compound, space group, case, functional, result
La2Mg2Al15, "R-3m, No. 166", (01-12) face, r²SCAN, vacuum work function 3.86 eV
MgMo2O5, "Cmcm, No. 63", -, r2SCAN+U, lowest zone-center optical phonon frequency 83 cm⁻¹
Er2Ni2Sn, "P4/mbm, No. 127", -, r²SCAN, incompressibility 98 GPa
NbTe4Br, "C2/c, No. 15", -, HSE06, volume 33.0 Å^3/atom